Calculated properties

Formula & Symmetry & System & Method & Remark & Surface energy [J/m²] \\
\hline
YPt$_2$Pd$_3$(0001) surface & R$\bar{3}$m & 21.1 Å film & HSE & doubtful: it includes the strain energy of another functional's geometry & 1.46 \\